Simulation summary

magnesium titanate (I4/mcm, #140) | DFT-LDA (remark: doubtful: it includes the strain energy of another functional's geometry) | E_f: -3.0 eV/atom [experimental value: MgTiO3 (R-3): formation enthalpy -1571.8 kJ/mol (298 K)]
TaNbN2 (P3m1) | PET-MAD-S 1.6 (machine-learned potential) | E_f: -0.9 eV/atom
AlCo8W3 (R3m, #160) | GGA-PBE | E_f: 0.0 eV/atom
AsPRu (Pmn21, #31) | r²SCAN (remark: doubtful: it includes the strain energy of another functional's geometry) | E_f: -0.6 eV/atom
Al5BiSb4 (R3m, #160) | PET-OMat-S (machine-learned potential) | E_f: -0.1 eV/atom
C2GaMn6Sn (P4/mmm, #123) | SevenNet-0 (machine-learned potential) | E_f: -0.1 eV/atom
ordered PbS0.5Te0.5 (C2/m, #12) | GGA-PBE | E_f: -0.4 eV/atom
AuGa (Pnma, #62) | GGA-PBEsol | E_f: -0.3 eV/atom